compound; system; theory; remark; E_B(Hf 4f7/2) (adsorbate-free surface E_vac = 0, calibrated to one experimental line) [eV]
aminated (001) surface of monoclinic HfO2 with 3.8 bridging NH2 and 3.8 bridging OH groups per nm²; "surface Hf atom (bonded to 5 O and N, and to F of the adsorbate; 1.1 Å below the adsorbate-free surface's top heavy atom; one of 2 alike) beside reacted hexafluorobutadiene (split into C4F5 (on O) and F (on Hf)), areal coverage of 0.95 per square nanometer"; PBEsol ΔSCF on r²SCAN+rVV10 geometries; "its lab check passed, but had no case like this; the surface is metastable, as it has a lower form; its calibration, in a metal, may not carry over; other products may be lower; less sure for a transition metal in a compound"; 20.23